Computed values

* TaNb4 (P-1, no. 2): BEEF-vdW V/N 18 Å^3/atom
* Ba2ScAuO4 (P4/mmm, no. 123): r2SCAN+D3(BJ)-ATM V/N 18 Å^3/atom
* Ba2CoO3 (Immm, no. 71): HSE06 V/N 17 Å^3/atom
* ZrSnO4 (Cmmm, no. 65): rigid-ion Morse (force field) V/N 12 Å^3/atom
* Ga3AlN3P (R3m, no. 160): r²SCAN V/N 13 Å^3/atom
* SrLaO4 (Cm, no. 8), (100) in-plane biaxial strain of +0.75%: PBEsol V/N 16 Å^3/atom
* Sc2Au3Ag (P4mm): MACE-MPA-0 (machine-learned potential) V/N 19 Å^3/atom
* Ba2SrRuO6 (I4/m, no. 87), (001) in-plane biaxial strain of -0.5%: PBEsol (remark: not the ground state) V/N 15 Å^3/atom
* In4Al2PN5 (P3m1, no. 156): r²SCAN V/N 15 Å^3/atom
* Hf2Pt2Se7Te (P3m1, no. 156), pressurized to 8 GPa: rVV10 V/N 22 Å^3/atom
* CsAuS (Cmcm, no. 63): PBEsol V/N 32 Å^3/atom
* TiZrSb (I4mm, no. 107): PBEsol V/N 20 Å^3/atom